First-principles data

compound & space group & system & measured & theory & calculated band gap E$_g$ [eV] \\
\hline
CoPdNi$_2$Ge$_4$ & #6 & +0.75% [100] uniaxial strain & - & DFT-PBE & 0.00 \\
BaSrRu2O6 & Amm2 & +1% uniaxial strain along [001], other dimensions held & - & DFT-PBEsol & 0.00 \\
Li$_2$NiAlO$_4$ & #12 & +3% (001) biaxial strain & - & DFT-PBEsol & 0.00 \\
ZnGeN$_2$ & #26 & - & ZnGeN2 (orthorhombic, Pna21): band gap 3.3 eV & PBE0@PBE & 3.40 \\
Ga$_2$In$_3$AlN$_6$ & #38 & with the lattice vectors of Sc$_2$In$_3$AlN$_6$ & - & DFT-PBEsol & 0.16 \\
Pb$_3$HfZr$_2$O$_9$ & #156 & +1.5% (0001) biaxial strain & - & HSE06@PBE & 4.08 \\
TlO$_4$Cl & #216 & +2.25% (110) biaxial strain & - & GW (G₀W₀@PBE) & 6.99 \\
Ge$_3$Si$_3$N$_8$ & #6 & +0.5% [100] uniaxial strain & - & HSE06@PBE & 4.58 \\
BiAs$_3$Se$_2$Te$_4$ & #44 & with the lattice vectors of BiP$_3$Se$_2$Te$_4$ & - & SCAN & 0.00 \\
Nb$_3$Se$_2$S$_4$ & - & 2D form & - & DFT-PBE & 0.00 \\
ScGaN2 & Imma & - & - & DFT-HSE06 & 1.26 \\
RuIrCo$_2$ & #12 & [010] axis strained by +1.6%, remaining dimensions unchanged & - & DFT-PBEsol & 0.00 \\
Ga$_3$Al$_5$N$_8$ & #8 & -0.5% (001) biaxial strain & - & DFT-PBE & 3.39 \\
rutile TiO$_2$ & - & - & band gap 3.0 eV (rutile, direct) & DFT-r2SCAN & 2.30 \\
Ti$_2$NbCo$_2$Al$_3$ & #25 & [100] axis strained by -3.6%, remaining dimensions unchanged & - & DFT-PBE & 0.00 \\
WNbAl$_6$ & #12 & - & - & DFT-r2SCAN & 0.00 \\